Formula & Case & Theory & Remark & Ionisation energy [eV] \\
\hline
Ga$_{6}$Te$_{3}$SeS$_{2}$ & two-dimensional (2D) nanosheet & DFT-LDA & doubtful & 5.7 \\
Sb$_{2}$SeTe$_{2}$ & two-dimensional (2D) nanosheet, under an in-plane biaxial strain of +2.4% & HSE06 hybrid DFT & - & 5.5 \\
ZrHf$_{2}$S$_{6}$ & two-dimensional (2D) nanosheet & HSEsol & - & 6.9 \\
Bi$_{2}$Sb$_{2}$Te$_{3}$Se$_{3}$ & two-dimensional (2D) nanosheet, under an in-plane biaxial strain of +1.6% & r2SCAN+D3(BJ) & - & 5.6 \\
SnBrI & two-dimensional (2D) nanosheet, lattice parameters set to PbBrI values & r2SCAN meta-GGA & doubtful & 6.2 \\
BiSbI6 & sheet, +2% uniaxial strain along a shortest lattice vector & HSE06 hybrid DFT & - & 6.9 \\
molybdenum disulfide & two-dimensional (2D) nanosheet, lattice parameters set to MoSe$_{2}$ values & DFT (PBEsol) & - & 5.7 \\
MoWSTe$_{3}$ & two-dimensional (2D) nanosheet & DFT-LDA & doubtful & 5.0 \\
titanium disulfide & two-dimensional (2D) nanosheet, lattice parameters set to TiSe$_{2}$ values & RPBE & - & 6.2 \\
copper(I) iodide & two-dimensional (2D) nanosheet, -1.5% in-plane uniaxial strain perpendicular to the shortest lattice vector & PBEsol+D3(BJ) & - & 4.6 \\
WTe2 & sheet, -1.6% uniaxial strain in its plane, at right angles to a shortest lattice vector & DFT (PBEsol) & - & 4.7 \\
ZrSSe & two-dimensional (2D) nanosheet & r2SCAN meta-GGA & - & 6.1 \\
platinum ditelluride & two-dimensional (2D) nanosheet & HSE06@PBE & - & 4.9 \\
BiSbSe$_{3}$ & two-dimensional (2D) nanosheet, under an in-plane biaxial strain of +2.4% & PBE0@PBE & - & 6.2 \\
In$_{4}$TeSe$_{2}$S & two-dimensional (2D) nanosheet & PBE+D3(BJ) & doubtful & 5.9 \\
BiSbTe$_{3}$ & two-dimensional (2D) nanosheet & DFT (PBE) & - & 5.2 \\
MoSSe & two-dimensional (2D) nanosheet & HSEsol & doubtful & 5.7 \\
SnSSe & two-dimensional (2D) nanosheet & DFT (PBE) & - & 6.3 \\
ordered InGa$_{0.5}$Al$_{0.5}$Se$_{3}$ & 2D form, ε$_{biax}$ = +3% in plane & DFT (PBEsol) & - & 5.6 \\
HfSTe & sheet, +2.4% biaxial strain in its plane & r2SCAN meta-GGA & doubtful & 5.2 \\
SnGeTe$_{2}$ & two-dimensional (2D) nanosheet & revPBE & doubtful & 4.0 \\
germanium monosulfide & two-dimensional (2D) nanosheet, lattice parameters set to GeSe values & DFT (PBE) & - & 5.2 \\
MoWO$_{6}$ & two-dimensional (2D) nanosheet & rVV10 & doubtful & 8.8 \\
SnZrS$_{4}$ & two-dimensional (2D) nanosheet & DFT (PBEsol) & - & 6.5 \\